MACE-MPA-0 (machine-learned potential) run on orthorhombic Al3CoHf2 (#65) finished: frequency of the lowest Γ-point optical mode (negative values denote imaginary frequencies) = 76.82 cm⁻¹